Formula	Case	Theory	Displacement of Al along the outward surface normal after 91.17 fs [angstrom]
AlN(10-10) fully terminated with F on the top Al atoms and H on the top N atoms, one per atom	recoil ejection of Al from the surface, kick along the outward normal to the Al atom, which has 4 Al-N bonds to the surface and lies 2.45 Å below the highest atom, 0.93 nm² cell at 0 K, one trajectory after a recoil of 23.61 eV	r²SCAN molecular dynamics	6.56